Calculations on the reaction O-H* + EtI → O-C2H5* + HI (EtI = iodoethane) on amorphous SiO$_{2}$ with 4.1×10¹⁴ OH/cm² (1.45 nm² periodic slab model) with rev-vdW-DF2//r²SCAN+rVV10 (remark: r2SCAN+rVV10 missed its lab check on barriers; one patch of a glass that a learned potential made; the slab has a lower form) yield a barrier height measured from the adsorbed state of 1.96 eV and an energy of the transition state with respect to the separated reactants of 1.24 eV.
Calculations on the reaction Ti(NMe2)4 → Ti(NMe2)3* + NMe2* (Ti(NMe2)4 = tetrakis(dimethylamido)titanium) on clean Cu(111) surface (0.88 nm² periodic slab model) with optB88-vdW//r²SCAN+rVV10 (remark: r2SCAN+rVV10 missed its lab check on barriers; crowded by its periodic images) yield a barrier height measured from the adsorbed state of 0.70 eV and an energy of the transition state with respect to the separated reactants of -0.49 eV.
With rev-vdW-DF2//r²SCAN+rVV10, we obtain for the etch step (*Si)SiF3 + HCl(g) → *SiH + SiClF3(g) (HCl breaking the last Si-Si back bond; once the site has reacted with 2 HF) on Si(100)-(2×1), with one H on each dimer atom (1.18 nm² cell) (remark: r2SCAN+rVV10 missed its lab check on barriers; a lower path may exist; other bonds change too) a barrier height measured from the adsorbed state of 1.68 eV, an E$_{TS}$ − E$_{separated}$ reactants of 1.50 eV and a reverse barrier height referenced to the adsorbed products of 1.82 eV.
With ωB97M-V//r²SCAN+rVV10 with a CCSD(T) cluster correction, we obtain for the reaction Si3H8(g) + H* → Si2H5* + SiH4(g) (exchange with a surface group; the molecule's Si atom gives one of its own H atoms to the leaving group, and takes the surface's) at a surface Ge atom next to Si on H-covered Si(001)-2×1 (2.36 nm² cell) (remark: not checked against measurements) a ΔE‡ (from the adsorbed state) of 1.95 eV, an E$_{TS}$ − E(separated reactants) of 1.35 eV, an E$_{b}$,rev referenced to the adsorbed products of 2.25 eV and an overall energy barrier including desorption (largest rise from any state to a later one) of 1.95 eV.
Calculations on the reaction Si-O + H2O → Si-OH + H-O of one molecule with one Si-O bond in amorphous Si-O-C network in which 9% of the atoms are C and none are H (model stoichiometry Si$_{42}$C$_{10}$O$_{64}$) (one typical bond, r = 1.63 Å, θ(Si–O–Si) = 139°, nearest neighbors of attacked Si: 3 O and 1 C, of leaving O: 2 Si) with PBE0-D3(BJ) on r²SCAN+rVV10 geometries (remark: barely checked against measurements; the glass is a bond-switching model; other bonds change too; probably about 0.2 eV too low, to judge by coupled cluster on molecules; the highest of 3 saddles; includes the molecule's move from another atom, where it may react more easily) yield a barrier to reaction from the molecule's energetically most favourable state beside the bond of 1.51 eV.
Calculations on the reaction [C2H3O2]* + Hf(OiPr)4 → OiPr* + [C2H3O2]Hf(OiPr)3 (Hf(OiPr)4 = tetraisopropoxohafnium) at a full inhibitor layer of acetic acid (bound by AcOH + NH2* → C2H3O2* + NH3; 4.3 per nm²) on non-crystalline Si$_{3}$N$_{4}$ with 4.3 surface NH$_{2}$ and 4.3 surface NH per square nanometer (1.16 nm² periodic slab model) with r²SCAN+rVV10 (remark: not checked against measurements; crowded by its periodic images; its edge-sharing tetrahedra may be unusually reactive; one patch of a glass that a learned potential made; the slab has a lower form) yield a barrier height measured from the adsorbed state of 2.42 eV.
With HSE06-D3(BJ)//r²SCAN+rVV10, we obtain for the reaction OH* + APTES → C9H22NO3Si* + H2O (APTES = (3-aminopropyl)triethoxysilane) on amorphous Al$_{2}$O$_{3}$ with 7.2×10¹⁴ OH/cm² (1.11 nm² periodic slab model) (remark: r2SCAN+rVV10 missed its lab check on barriers; a lower path may exist; crowded by its periodic images; one patch of a glass that a learned potential made; the slab has a lower form) a barrier height measured from the adsorbed state of 1.63 eV and an energy of the transition state with respect to the separated reactants of -0.72 eV.
With HSE06-D3(BJ)//r²SCAN+rVV10, we obtain for the reaction Mo(CO)6 → Mo(CO)5* + CO on amorphous MoO$_{3}$ with 4.1 OH/nm² (model of the native oxide on Mo) (1.46 nm² periodic slab model) (remark: r2SCAN+rVV10 missed its lab check on barriers; from a constrained structure, not a true saddle; one patch of a glass that a learned potential made) a barrier height measured from the adsorbed state of 1.46 eV and an energy of the transition state with respect to the separated reactants of 0.78 eV.
Calculations on the ligand transfer F* + Al(CH3)3 → CH3* + AlF(CH3)2, which hands CH3 to the added Zr atom (originally bonded to 6 F) on β-ZrF4(100) with one added ZrF4 unit (1.54 nm² cell) with ωB97M-V//r²SCAN+rVV10 (remark: r2SCAN+rVV10 missed its lab check on barriers; a lower path may exist) yield a barrier height measured from the adsorbed state of 0.54 eV, an E$_{TS}$ − E$_{separated}$ reactants of -0.72 eV and a reverse barrier height referenced to the adsorbed products of 0.86 eV.
Calculations on the reaction SiH4 → SiH3* + H* (dissociative adsorption) on pristine TiN(100) surface (1.16 nm² simulation cell) with r²SCAN+rVV10 (remark: this method missed its lab check on barriers; its electronic state is in doubt) yield a ΔE‡ (from the adsorbed state) of 0.66 eV, an E$_{TS}$ − E(separated reactants) of 0.17 eV, a barrier for the reverse reaction of 0.45 eV and a max(E$_{j}$ − E$_{i}$) over all states i and later states j of the reaction path of 0.66 eV.
Calculations on the reaction MeOH → OMe* + H* (dissociative adsorption) on Ru(0001)-(2×2)-O surface (0.25 ML, hcp sites) (1.01 nm² simulation cell) with rev-vdW-DF2//r²SCAN+rVV10 (remark: r2SCAN+rVV10 missed its lab check on barriers) yield a ΔE‡ (from the adsorbed state) of 0.68 eV, an E$_{TS}$ − E(separated reactants) of -0.30 eV and a barrier for the reverse reaction of 0.01 eV.
With RPBE//r²SCAN+rVV10, we obtain for the ligand transfer F* + SiCl4 → Cl* + SiFCl3, which hands Cl to a top Al atom (originally bonded to 5 F) on α-AlF$_{3}$(01$\bar{1}$2) at its fivefold-coordinated site (in-plane supercell area: 1.92 nm2) (remark: r2SCAN+rVV10 missed its lab check on barriers; this method's largest rise lies between other states) a barrier height measured from the adsorbed state of 0.45 eV, an E$_{TS}$ − E$_{separated}$ reactants of 0.84 eV and a reverse barrier height referenced to the adsorbed products of -0.11 eV.
With rev-vdW-DF2//r²SCAN+rVV10, we obtain for the reaction WF5* → WF4* + F* (further dissociation; following WF6 → WF5* + F*; the grafted W is bonded to three Ir of the surface) on bare Ir(111) (1.02 nm² cell) (remark: not checked against measurements) an E$_{a}$ from the start of the path of 0.19 eV and a barrier for the reverse reaction of 0.07 eV.